Relaxed structures from a DFT study of B on Al's site next to Y on Al's site in AlN (P63mc)

They can include metastable forms and reference structures, such as a clean host or a free molecule. Learned potentials proposed many of the starting structures, and made any amorphous part.

A periodic cell (Al148BN150Y, charge +1, net moment 1 μB), relaxed in r2SCAN:
300
Lattice="15.5355 0 0 -7.7677 13.4541 0 0 0 14.9367" pbc="T T T"
Al -0.005 1.78 0.009
Al 3.101 1.795 -0.001
Al 1.554 4.484 0.001
Al 4.656 4.489 -0.001
Al 3.117 7.186 0.009
Al 4.679 9.914 0.012
Al 7.784 9.857 0.001
Al 6.182 12.517 0.012
N -0.03 1.746 1.913
N 3.093 1.795 1.9
N 6.196 1.804 1.898
N 9.275 1.834 1.865
N 12.446 1.797 1.875
N -1.543 4.481 1.893
N 1.552 4.485 1.903
N 4.652 4.496 1.9
N 7.753 4.497 1.891
N 10.879 4.477 1.898
N -3.097 7.169 1.898
N 0.008 7.168 1.893
N 3.133 7.226 1.913
N 6.214 7.181 1.892
N 9.331 7.164 1.897
N 1.56 9.849 1.875
N 7.807 9.843 1.903
N -4.646 9.863 1.897
N -1.545 9.866 1.898
N -6.219 12.554 1.892
N -3.125 12.563 1.891
N -0.058 12.577 1.865
N 2.859 12.7 1.899
N 4.76 10.043 1.954
N 6.111 12.382 1.954
Al 13.941 0.839 2.495
Al 1.55 0.89 2.494
Al 4.648 0.901 2.488
Al 7.746 0.909 2.48
Al 10.853 1.049 2.464
Al -0.003 3.57 2.486
Al 3.104 3.589 2.49
Al 6.205 3.596 2.488
Al 9.305 3.621 2.489
Al 12.445 3.599 2.485
Al -1.543 6.272 2.487
Al 1.567 6.29 2.486
Al 4.665 6.285 2.494
Al 7.774 6.28 2.488
Al 10.887 6.273 2.489
Al -0.002 8.949 2.485
Al 6.281 8.941 2.5
Al 9.358 8.948 2.494
Al -3.096 8.961 2.489
Al 3.137 9.034 2.495
Al 1.411 11.603 2.464
Al 7.825 11.616 2.5
Al -4.659 11.654 2.488
Al -1.591 11.658 2.489
B 5.206 11.345 2.624
N 5.021 11.452 4.07
N 10.873 1.14 4.317
N 1.342 11.54 4.317
N 1.555 0.891 4.392
N 4.655 0.898 4.39
N 7.768 0.896 4.385
N 13.966 0.871 4.39
N 0.004 3.579 4.387
N 3.107 3.587 4.389
N 6.21 3.591 4.39
N 9.302 3.631 4.386
N 12.455 3.629 4.383
N -1.546 6.274 4.386
N 1.563 6.279 4.387
N 4.666 6.28 4.392
N 7.78 6.272 4.386
N 10.885 6.278 4.387
N -0.023 8.925 4.383
N 6.283 8.903 4.387
N -3.102 8.96 4.387
N 3.122 8.996 4.39
N 9.351 8.952 4.39
N 7.86 11.634 4.387
N -4.649 11.653 4.386
N -1.601 11.655 4.386
Y 3.207 12.499 4.814
Al 4.743 9.771 4.949
Al 6.338 12.533 4.949
Al 0.003 1.79 4.977
Al 3.106 1.798 4.982
Al 6.207 1.798 4.978
Al 9.294 1.855 4.983
Al 12.447 1.864 4.985
Al -1.537 4.497 4.984
Al 1.557 4.482 4.978
Al 4.656 4.483 4.982
Al 7.758 4.494 4.986
Al 10.879 4.492 4.977
Al 6.236 7.136 4.993
Al -3.098 7.17 4.979
Al -0.002 7.154 4.984
Al 3.112 7.174 4.977
Al 9.335 7.164 4.983
Al 1.502 9.815 4.985
Al 7.813 9.84 4.988
Al -4.644 9.86 4.983
Al -1.558 9.859 4.977
Al -0.066 12.55 4.983
Al -6.169 12.558 4.993
Al -3.121 12.561 4.986
N 4.673 9.885 6.842
N 6.204 12.537 6.842
N -0.005 1.786 6.875
N 3.104 1.795 6.881
N 6.212 1.795 6.878
N 9.319 1.798 6.882
N 12.428 1.795 6.88
N -1.548 4.483 6.883
N 1.553 4.484 6.878
N 4.658 4.487 6.881
N 7.764 4.487 6.885
N 10.878 4.481 6.879
N -3.101 7.172 6.88
N 0.004 7.171 6.883
N 3.112 7.183 6.875
N 6.216 7.172 6.887
N 9.325 7.171 6.882
N -4.655 9.865 6.882
N -1.549 9.865 6.879
N 1.552 9.865 6.88
N 7.778 9.86 6.881
N -6.211 12.556 6.887
N -3.111 12.559 6.885
N -0.005 12.557 6.882
N 3.115 12.552 7.03
Al 1.553 0.897 7.475
Al 4.658 0.899 7.472
Al 7.764 0.899 7.472
Al 10.872 0.913 7.506
Al 13.978 0.889 7.463
Al 0.002 3.584 7.472
Al 3.106 3.588 7.472
Al 6.211 3.589 7.472
Al 9.32 3.594 7.474
Al 12.432 3.592 7.477
Al -1.55 6.276 7.475
Al 1.558 6.278 7.472
Al 4.66 6.278 7.475
Al 7.772 6.278 7.479
Al 10.881 6.276 7.47
Al -3.102 8.965 7.47
Al -0.002 8.964 7.477
Al 3.111 8.976 7.463
Al 6.224 8.967 7.47
Al 9.332 8.963 7.475
Al -4.658 11.656 7.479
Al -1.56 11.658 7.474
Al 1.538 11.655 7.506
Al 4.677 11.651 7.53
Al 7.775 11.652 7.47
N 1.55 0.896 9.373
N 4.657 0.898 9.37
N 7.765 0.898 9.372
N 10.874 0.915 9.398
N 13.98 0.887 9.365
N 0.002 3.583 9.372
N 3.105 3.588 9.371
N 6.211 3.59 9.37
N 9.319 3.593 9.372
N 12.432 3.587 9.375
N -1.55 6.276 9.373
N 1.558 6.279 9.372
N 4.66 6.282 9.373
N 7.768 6.282 9.375
N 10.878 6.278 9.369
N -3.105 8.967 9.369
N 0.003 8.966 9.375
N 3.115 8.976 9.365
N 6.213 8.971 9.368
N 9.322 8.969 9.373
N -4.664 11.658 9.375
N -1.559 11.659 9.372
N 1.537 11.652 9.398
N 4.677 11.651 9.407
N 7.765 11.66 9.368
Al 3.101 12.56 9.947
Al -0.003 1.79 9.963
Al 3.104 1.795 9.96
Al 6.208 1.797 9.957
Al 9.314 1.803 9.967
Al 12.434 1.796 9.971
Al -1.55 4.484 9.962
Al 1.554 4.484 9.962
Al 4.658 4.486 9.96
Al 7.764 4.488 9.959
Al 10.876 4.485 9.959
Al -3.104 7.174 9.959
Al 0.002 7.172 9.962
Al 3.108 7.18 9.963
Al 6.214 7.177 9.962
Al 9.325 7.174 9.961
Al -4.658 9.864 9.961
Al -1.554 9.864 9.959
Al 1.554 9.86 9.971
Al 4.665 9.858 9.981
Al 7.769 9.865 9.963
Al -6.215 12.556 9.962
Al -3.112 12.559 9.959
Al -0.012 12.559 9.967
Al 6.223 12.557 9.981
N -0.007 1.788 11.866
N 3.1 1.795 11.859
N 6.204 1.799 11.855
N 9.312 1.801 11.864
N 12.435 1.791 11.873
N -1.55 4.483 11.861
N 1.551 4.486 11.863
N 4.656 4.489 11.859
N 7.762 4.49 11.857
N 10.877 4.485 11.857
N -3.104 7.174 11.858
N 0.003 7.173 11.861
N 3.108 7.184 11.866
N 6.213 7.183 11.864
N 9.324 7.174 11.859
N -4.658 9.864 11.859
N -1.553 9.864 11.857
N 1.559 9.861 11.873
N 4.663 9.868 11.875
N 7.768 9.866 11.865
N -6.221 12.554 11.864
N -3.115 12.559 11.857
N -0.011 12.561 11.864
N 3.098 12.562 11.855
N 6.214 12.554 11.875
Al 1.551 0.896 12.449
Al 4.654 0.899 12.445
Al 7.755 0.904 12.439
Al 10.867 0.903 12.437
Al 3.105 3.589 12.449
Al 6.209 3.592 12.445
Al 9.317 3.598 12.441
Al 12.43 3.591 12.446
Al -1.551 6.277 12.446
Al 4.66 6.281 12.449
Al 7.768 6.282 12.445
Al 10.878 6.278 12.446
Al -3.105 8.966 12.446
Al -0.002 8.966 12.446
Al 9.326 8.966 12.446
Al -4.664 11.658 12.445
Al -1.565 11.658 12.441
Al 1.544 11.663 12.437
Al 4.647 11.668 12.44
Al 13.983 0.888 12.467
Al 0 3.584 12.452
Al 1.557 6.28 12.452
Al 3.115 8.972 12.467
Al 6.216 8.972 12.459
Al 7.766 11.657 12.459
N 1.548 0.894 14.35
N 4.652 0.899 14.345
N 7.751 0.906 14.335
N 10.862 0.911 14.343
N 3.105 3.589 14.349
N 6.208 3.594 14.345
N 9.316 3.604 14.338
N 12.431 3.588 14.344
N -1.548 6.275 14.345
N 4.661 6.284 14.35
N 7.767 6.288 14.345
N 10.88 6.277 14.346
N -3.103 8.965 14.346
N 0.001 8.967 14.344
N 9.328 8.965 14.346
N -4.669 11.656 14.345
N -1.57 11.656 14.338
N 1.535 11.664 14.343
N 4.625 11.68 14.346
N 13.978 0.864 14.38
N 0.001 3.575 14.356
N 1.564 6.284 14.355
N 3.133 8.989 14.38
N 6.212 8.984 14.366
N 7.754 11.654 14.366
Al 6.201 1.802 14.933
Al 9.298 1.812 14.906
Al 12.429 1.797 14.918
Al -1.55 4.483 14.933
Al 7.76 4.493 14.928
Al 10.876 4.485 14.932
Al -3.101 7.172 14.934
Al 0.003 7.173 14.933
Al 6.214 7.179 14.929
Al 9.328 7.171 14.933
Al -4.654 9.863 14.933
Al -1.553 9.865 14.932
Al 1.551 9.864 14.918
Al -6.217 12.556 14.929
Al -3.118 12.559 14.928
Al -0.028 12.568 14.906
Al 3.076 12.575 14.912

A periodic cell (Al148BN150Y), relaxed in r2SCAN:
300
Lattice="15.5355 0 0 -7.7677 13.4541 0 0 0 14.9367" pbc="T T T"
Al -0.01 1.778 0.01
Al 3.099 1.795 0
Al 1.551 4.486 0.003
Al 4.655 4.491 0
Al -3.103 7.172 -0.001
Al 3.115 7.191 0.01
Al 4.677 9.919 0.021
Al 7.78 9.858 0.004
Al 6.176 12.516 0.021
Al 3.091 12.566 0.12
N -0.035 1.746 1.913
N 3.089 1.796 1.901
N 6.189 1.808 1.898
N 9.264 1.85 1.867
N 12.436 1.798 1.875
N -1.549 4.481 1.894
N 1.548 4.487 1.903
N 4.649 4.499 1.901
N 7.749 4.504 1.891
N 10.875 4.481 1.898
N -3.1 7.171 1.899
N 0.005 7.172 1.894
N 3.13 7.229 1.913
N 6.212 7.185 1.893
N 9.33 7.165 1.898
N 7.808 9.843 1.904
N -4.648 9.863 1.898
N -1.551 9.867 1.898
N 1.553 9.856 1.875
N -6.223 12.553 1.893
N -3.133 12.563 1.891
N -0.077 12.578 1.867
N 4.762 10.031 1.955
N 6.122 12.386 1.955
N 2.983 12.628 2.008
Al 10.83 0.979 2.428
Al 1.459 11.657 2.428
Al 13.924 0.831 2.49
Al 1.543 0.888 2.493
Al 4.646 0.9 2.487
Al 7.749 0.907 2.474
Al -0.01 3.569 2.485
Al 3.101 3.591 2.489
Al 6.204 3.598 2.487
Al 9.302 3.614 2.488
Al 12.434 3.588 2.485
Al -1.545 6.273 2.487
Al 1.564 6.296 2.485
Al 4.662 6.291 2.493
Al 7.77 6.282 2.489
Al 10.885 6.272 2.49
Al 9.354 8.95 2.495
Al -3.097 8.963 2.49
Al 0.002 8.963 2.485
Al 6.271 8.953 2.501
Al 3.135 9.052 2.49
Al 7.81 11.618 2.501
Al -4.663 11.656 2.489
Al -1.587 11.663 2.488
B 5.144 11.381 2.613
N 5.052 11.433 4.083
N 10.868 1.165 4.302
N 1.318 11.532 4.302
N 1.554 0.892 4.393
N 4.651 0.9 4.39
N 7.762 0.9 4.383
N 13.963 0.867 4.388
N 0.002 3.579 4.387
N 3.105 3.589 4.389
N 6.206 3.593 4.39
N 9.297 3.638 4.387
N 12.455 3.634 4.383
N -1.547 6.274 4.387
N 1.562 6.28 4.387
N 4.664 6.28 4.393
N 7.779 6.272 4.388
N 10.885 6.279 4.389
N -0.027 8.922 4.383
N 6.288 8.894 4.39
N -3.103 8.96 4.389
N 3.123 9 4.388
N 9.352 8.951 4.392
N 7.87 11.633 4.39
N -4.65 11.653 4.388
N -1.61 11.655 4.387
Y 3.207 12.499 4.681
Al 4.75 9.775 4.946
Al 6.338 12.524 4.945
Al -0.004 1.787 4.973
Al 3.104 1.799 4.981
Al 6.207 1.797 4.975
Al 9.296 1.854 4.971
Al 12.438 1.861 4.973
Al -1.54 4.496 4.983
Al 1.555 4.483 4.976
Al 4.654 4.484 4.981
Al 7.756 4.495 4.986
Al 10.876 4.489 4.974
Al 6.236 7.135 4.993
Al -3.099 7.17 4.978
Al -0.004 7.157 4.983
Al 3.111 7.182 4.973
Al 9.333 7.163 4.982
Al 1.5 9.824 4.973
Al 7.812 9.84 4.985
Al -4.644 9.861 4.982
Al -1.557 9.862 4.974
Al -0.065 12.548 4.971
Al -6.169 12.557 4.993
Al -3.122 12.561 4.986
N 4.677 9.877 6.842
N 6.213 12.537 6.842
N -0.005 1.786 6.874
N 3.102 1.796 6.881
N 6.21 1.796 6.878
N 9.316 1.799 6.875
N 12.431 1.797 6.872
N -1.549 4.484 6.884
N 1.552 4.485 6.878
N 4.656 4.487 6.881
N 7.763 4.487 6.886
N 10.877 4.482 6.879
N -3.102 7.172 6.88
N 0.003 7.171 6.884
N 3.111 7.182 6.874
N 6.217 7.17 6.889
N 9.325 7.17 6.883
N -4.655 9.865 6.883
N -1.55 9.865 6.879
N 1.551 9.862 6.872
N 7.779 9.859 6.882
N -6.208 12.557 6.889
N -3.112 12.56 6.886
N -0.008 12.558 6.876
N 3.12 12.549 6.965
Al 1.552 0.897 7.473
Al 4.658 0.899 7.47
Al 7.766 0.897 7.465
Al 10.872 0.897 7.473
Al 13.975 0.887 7.456
Al 0 3.583 7.47
Al 3.104 3.589 7.471
Al 6.21 3.588 7.47
Al 9.32 3.589 7.471
Al 12.431 3.587 7.473
Al -1.55 6.276 7.474
Al 1.557 6.28 7.47
Al 4.659 6.279 7.473
Al 7.772 6.276 7.479
Al 10.88 6.274 7.469
Al -3.101 8.966 7.469
Al 0.001 8.967 7.473
Al 3.111 8.979 7.456
Al 6.224 8.967 7.469
Al 9.332 8.963 7.475
Al -4.657 11.657 7.479
Al -1.556 11.66 7.471
Al 1.552 11.662 7.473
Al 4.667 11.656 7.499
Al 7.774 11.652 7.469
N 1.549 0.896 9.373
N 4.656 0.899 9.369
N 7.765 0.898 9.369
N 10.873 0.909 9.376
N 13.978 0.887 9.361
N 0.001 3.583 9.371
N 3.104 3.589 9.371
N 6.21 3.59 9.369
N 9.319 3.591 9.371
N 12.431 3.585 9.373
N -1.551 6.276 9.373
N 1.558 6.279 9.371
N 4.659 6.282 9.373
N 7.768 6.281 9.376
N 10.877 6.277 9.369
N -3.105 8.967 9.369
N 0.004 8.968 9.373
N 3.114 8.977 9.362
N 6.214 8.971 9.368
N 9.323 8.968 9.373
N -4.663 11.658 9.376
N -1.558 11.66 9.371
N 1.542 11.654 9.376
N 4.673 11.652 9.387
N 7.766 11.659 9.368
Al 3.102 12.56 9.941
Al -0.007 1.789 9.961
Al 3.103 1.795 9.96
Al 6.211 1.795 9.956
Al 9.32 1.796 9.962
Al 12.427 1.79 9.967
Al -1.552 4.482 9.96
Al 1.552 4.485 9.962
Al 4.657 4.487 9.96
Al 7.765 4.485 9.958
Al 10.876 4.483 9.957
Al -3.105 7.174 9.959
Al 0.003 7.174 9.96
Al 3.107 7.183 9.961
Al 6.214 7.177 9.962
Al 9.325 7.173 9.961
Al -4.657 9.864 9.961
Al -1.552 9.866 9.957
Al 1.556 9.868 9.967
Al 4.664 9.865 9.974
Al 7.768 9.865 9.962
Al -6.217 12.556 9.962
Al -3.109 12.559 9.958
Al -0.003 12.557 9.962
Al 6.216 12.554 9.974
N 3.099 12.561 11.846
N -0.009 1.788 11.864
N 3.1 1.795 11.859
N 6.206 1.798 11.853
N 9.318 1.796 11.862
N 12.429 1.786 11.871
N -1.552 4.482 11.86
N 1.55 4.486 11.863
N 4.655 4.489 11.859
N 7.762 4.488 11.856
N 10.876 4.484 11.855
N -3.105 7.174 11.858
N 0.003 7.175 11.86
N 3.107 7.185 11.864
N 6.212 7.183 11.863
N 9.323 7.174 11.859
N -4.659 9.864 11.859
N -1.553 9.865 11.855
N 1.56 9.869 11.871
N 4.662 9.871 11.87
N 7.768 9.866 11.864
N -6.222 12.554 11.863
N -3.113 12.559 11.856
N -0.004 12.558 11.862
N 6.21 12.553 11.87
Al 1.548 0.896 12.45
Al 4.655 0.899 12.446
Al 7.759 0.901 12.441
Al 3.104 3.589 12.45
Al 6.209 3.591 12.446
Al 9.318 3.592 12.442
Al 12.427 3.586 12.446
Al -1.551 6.277 12.446
Al 4.658 6.283 12.45
Al 7.767 6.281 12.445
Al 10.878 6.276 12.447
Al -3.104 8.967 12.447
Al 0.001 8.971 12.446
Al 9.324 8.967 12.447
Al -4.664 11.659 12.445
Al -1.559 11.66 12.442
Al 10.867 0.889 12.462
Al 13.978 0.885 12.466
Al -0.002 3.583 12.452
Al 1.556 6.282 12.452
Al 3.115 8.977 12.466
Al 6.212 8.975 12.459
Al 1.556 11.67 12.462
Al 4.64 11.671 12.456
Al 7.761 11.658 12.459
N 1.546 0.894 14.349
N 4.65 0.9 14.345
N 7.749 0.907 14.333
N 3.103 3.589 14.349
N 6.206 3.595 14.345
N 9.315 3.603 14.335
N 12.429 3.587 14.342
N -1.549 6.275 14.345
N 4.659 6.285 14.349
N 7.765 6.287 14.344
N 10.879 6.277 14.346
N -3.104 8.966 14.346
N 0 8.969 14.342
N 9.327 8.965 14.346
N -4.67 11.657 14.344
N -1.57 11.657 14.335
N 10.862 0.896 14.365
N 13.977 0.865 14.376
N -0.001 3.576 14.355
N 1.563 6.285 14.355
N 3.132 8.989 14.376
N 6.211 8.983 14.364
N 1.547 11.671 14.365
N 4.624 11.681 14.351
N 7.754 11.655 14.364
Al 6.202 1.801 14.935
Al 9.3 1.807 14.92
Al 12.423 1.792 14.927
Al -1.554 4.482 14.935
Al 7.761 4.492 14.931
Al 10.873 4.482 14.933
Al 0.002 7.177 14.935
Al 6.212 7.181 14.931
Al 9.326 7.171 14.934
Al -4.655 9.864 14.934
Al -1.552 9.868 14.933
Al 1.552 9.871 14.927
Al -6.221 12.555 14.931
Al -3.117 12.559 14.931
Al -0.023 12.568 14.92

A periodic cell (Al148BN150Y, charge -1, net moment 1 μB), relaxed in r2SCAN:
300
Lattice="15.5355 0 0 -7.7677 13.4541 0 0 0 14.9367" pbc="T T T"
Al -0.014 1.776 0.014
Al 3.093 1.792 0.005
Al 6.198 1.802 0.001
Al -1.554 4.48 -0.001
Al 1.55 4.486 0.006
Al 4.655 4.496 0.005
Al -3.101 7.172 -0.001
Al 0.003 7.178 -0.001
Al 3.115 7.196 0.014
Al 6.214 7.198 0.011
Al 4.671 9.92 0.04
Al -6.235 12.545 0.011
Al 6.172 12.521 0.04
Al 3.083 12.57 0.14
N -0.038 1.751 1.914
N 3.081 1.794 1.905
N 6.181 1.812 1.899
N 12.431 1.809 1.873
N 9.245 1.876 1.863
N -1.548 4.482 1.894
N 1.546 4.488 1.905
N 4.647 4.506 1.905
N 7.742 4.516 1.892
N 10.876 4.483 1.898
N -3.095 7.168 1.899
N 0.004 7.171 1.894
N 3.124 7.229 1.914
N 6.22 7.21 1.905
N 9.342 7.155 1.897
N 7.868 9.808 1.853
N -4.633 9.858 1.897
N -1.552 9.865 1.898
N 1.541 9.855 1.873
N 4.737 9.989 1.942
N 6.145 12.429 1.942
N -6.242 12.534 1.905
N -3.148 12.563 1.892
N -0.11 12.582 1.863
N 2.893 12.68 1.999
Al 10.813 1.005 2.419
Al 1.428 11.658 2.419
Al 13.917 0.817 2.486
Al 1.53 0.871 2.493
Al 4.639 0.899 2.487
Al 7.745 0.909 2.469
Al -0.01 3.565 2.486
Al 3.1 3.591 2.489
Al 6.201 3.604 2.487
Al 9.294 3.629 2.489
Al 12.435 3.588 2.487
Al -1.542 6.271 2.488
Al 1.567 6.297 2.486
Al 4.671 6.311 2.493
Al 7.764 6.3 2.489
Al 10.889 6.269 2.491
Al 9.37 8.941 2.487
Al -3.092 8.961 2.491
Al 0.002 8.963 2.487
Al 6.285 9.031 2.517
Al 3.144 9.065 2.486
Al 7.749 11.567 2.517
Al -4.681 11.652 2.489
Al -1.604 11.662 2.489
B 5.389 11.239 2.689
N 5.046 11.437 4.162
N 10.869 1.191 4.294
N 1.296 11.517 4.294
N 1.555 0.893 4.396
N 4.651 0.9 4.391
N 7.762 0.9 4.38
N 13.963 0.866 4.393
N 0.003 3.579 4.39
N 3.105 3.588 4.39
N 6.206 3.594 4.391
N 9.294 3.645 4.389
N 12.459 3.639 4.386
N -1.546 6.274 4.388
N 1.562 6.279 4.39
N 4.664 6.279 4.396
N 7.781 6.271 4.391
N 10.886 6.279 4.391
N -0.03 8.917 4.386
N 6.291 8.885 4.415
N -3.102 8.958 4.391
N 3.124 9 4.393
N 9.352 8.951 4.391
N 7.879 11.635 4.415
N -4.648 11.651 4.391
N -1.617 11.654 4.389
Y 3.199 12.504 4.609
Al -0.007 1.782 4.971
Al 3.101 1.799 4.979
Al 6.207 1.797 4.972
Al 9.297 1.857 4.967
Al 12.442 1.86 4.969
Al -1.537 4.496 4.983
Al 1.555 4.483 4.976
Al 4.653 4.486 4.979
Al 7.755 4.498 4.986
Al 10.877 4.488 4.973
Al 6.236 7.136 4.994
Al -3.098 7.17 4.978
Al -0.002 7.155 4.983
Al 3.114 7.187 4.971
Al 9.332 7.166 4.98
Al 1.502 9.821 4.969
Al 4.758 9.784 4.966
Al 7.803 9.845 4.989
Al -4.647 9.861 4.98
Al -1.556 9.861 4.973
Al -0.067 12.546 4.967
Al 6.334 12.514 4.966
Al -6.17 12.557 4.994
Al -3.125 12.561 4.986
N -0.002 1.788 6.875
N 3.104 1.797 6.881
N 6.21 1.796 6.877
N 9.315 1.8 6.873
N 12.433 1.799 6.872
N -1.547 4.484 6.885
N 1.553 4.484 6.879
N 4.656 4.485 6.881
N 7.763 4.485 6.887
N 10.878 4.481 6.879
N -3.1 7.171 6.881
N 0.003 7.169 6.885
N 3.11 7.179 6.875
N 6.218 7.162 6.895
N 9.326 7.169 6.884
N -4.653 9.864 6.884
N -1.549 9.865 6.879
N 1.551 9.859 6.872
N 4.676 9.866 6.864
N 7.783 9.857 6.892
N 3.121 12.548 6.936
N 6.222 12.543 6.864
N -6.201 12.559 6.895
N -3.11 12.56 6.887
N -0.009 12.558 6.873
Al 1.553 0.897 7.473
Al 4.658 0.899 7.469
Al 7.768 0.896 7.461
Al 10.874 0.889 7.457
Al 13.977 0.888 7.458
Al 0.002 3.582 7.469
Al 3.105 3.588 7.471
Al 6.21 3.588 7.469
Al 9.321 3.587 7.468
Al 12.431 3.586 7.471
Al -1.549 6.275 7.474
Al 1.559 6.279 7.469
Al 4.659 6.278 7.473
Al 7.772 6.274 7.478
Al 10.881 6.273 7.467
Al -3.1 8.966 7.467
Al 0.003 8.967 7.471
Al 3.112 8.977 7.458
Al 6.225 8.963 7.47
Al 9.333 8.962 7.474
Al -4.655 11.657 7.478
Al -1.554 11.66 7.468
Al 1.559 11.664 7.457
Al 4.665 11.657 7.484
Al 7.778 11.653 7.47
N 1.551 0.897 9.373
N 4.656 0.899 9.369
N 7.765 0.898 9.366
N 10.873 0.907 9.366
N 13.98 0.891 9.363
N 0.002 3.583 9.371
N 3.105 3.588 9.372
N 6.21 3.59 9.369
N 9.319 3.59 9.369
N 12.431 3.585 9.371
N -1.55 6.276 9.373
N 1.558 6.278 9.371
N 4.658 6.28 9.373
N 7.769 6.279 9.375
N 10.879 6.276 9.366
N -3.103 8.966 9.366
N 0.003 8.967 9.371
N 3.111 8.974 9.363
N 6.215 8.968 9.37
N 9.326 8.966 9.373
N -4.661 11.658 9.375
N -1.557 11.66 9.369
N 1.543 11.656 9.366
N 4.67 11.654 9.378
N 7.769 11.659 9.37
Al 3.103 12.559 9.938
Al -0.006 1.789 9.962
Al 3.103 1.795 9.962
Al 6.211 1.795 9.955
Al 9.322 1.794 9.958
Al 12.426 1.788 9.962
Al -1.551 4.481 9.96
Al 1.553 4.485 9.963
Al 4.657 4.487 9.962
Al 7.765 4.485 9.958
Al 10.876 4.482 9.956
Al -3.104 7.173 9.958
Al 0.004 7.175 9.96
Al 3.108 7.182 9.962
Al 6.214 7.177 9.961
Al 9.325 7.171 9.958
Al -4.655 9.864 9.958
Al -1.551 9.866 9.956
Al 1.557 9.87 9.962
Al 4.663 9.868 9.967
Al 7.769 9.865 9.959
Al -6.216 12.556 9.961
Al -3.109 12.558 9.958
Al 0 12.556 9.958
Al 6.214 12.553 9.967
N 3.097 12.562 11.842
N -0.007 1.789 11.863
N 3.099 1.795 11.861
N 6.204 1.799 11.853
N 9.317 1.797 11.858
N 12.427 1.787 11.865
N -1.552 4.481 11.858
N 1.55 4.486 11.864
N 4.655 4.49 11.861
N 7.761 4.489 11.855
N 10.876 4.484 11.852
N -3.104 7.173 11.856
N 0.003 7.174 11.858
N 3.108 7.184 11.863
N 6.212 7.182 11.859
N 9.324 7.17 11.852
N -4.655 9.865 11.852
N -1.553 9.865 11.852
N 1.558 9.87 11.865
N 4.66 9.874 11.862
N 7.77 9.865 11.858
N -6.221 12.555 11.859
N -3.115 12.56 11.855
N -0.005 12.559 11.858
N 6.206 12.553 11.862
Al 4.654 0.899 12.448
Al 7.759 0.901 12.44
Al 6.209 3.592 12.448
Al 9.318 3.593 12.441
Al 12.427 3.584 12.445
Al -1.55 6.276 12.446
Al 7.765 6.284 12.447
Al 10.878 6.276 12.446
Al -3.104 8.967 12.446
Al 0.002 8.972 12.445
Al 9.328 8.965 12.436
Al -4.667 11.658 12.447
Al -1.561 11.66 12.441
Al 1.547 0.893 12.455
Al 10.867 0.888 12.463
Al 13.977 0.884 12.463
Al -0.002 3.581 12.454
Al 3.104 3.589 12.454
Al 1.558 6.282 12.454
Al 4.66 6.286 12.455
Al 3.115 8.979 12.463
Al 6.21 8.978 12.456
Al 1.556 11.67 12.463
Al 4.639 11.672 12.465
Al 7.757 11.659 12.456
N 4.647 0.9 14.346
N 7.746 0.909 14.331
N 6.205 3.597 14.346
N 9.312 3.608 14.332
N 12.428 3.589 14.339
N -1.548 6.275 14.344
N 7.764 6.293 14.344
N 10.882 6.275 14.343
N -3.101 8.964 14.343
N -0.001 8.968 14.339
N 9.341 8.957 14.323
N -4.675 11.655 14.344
N -1.576 11.657 14.332
N 1.544 0.89 14.353
N 10.858 0.903 14.362
N 13.977 0.871 14.364
N 0 3.576 14.355
N 3.103 3.589 14.353
N 1.563 6.284 14.355
N 4.662 6.289 14.353
N 3.126 8.986 14.364
N 6.21 8.988 14.35
N 1.54 11.671 14.362
N 4.617 11.685 14.357
N 7.749 11.654 14.35
Al 9.296 1.812 14.92
Al 12.424 1.79 14.928
Al 7.759 4.499 14.934
Al 10.873 4.481 14.934
Al 9.328 7.173 14.933
Al -4.655 9.861 14.933
Al -1.552 9.868 14.934
Al 1.554 9.871 14.928
Al 7.791 9.852 14.921
Al -3.125 12.557 14.934
Al -0.029 12.569 14.92
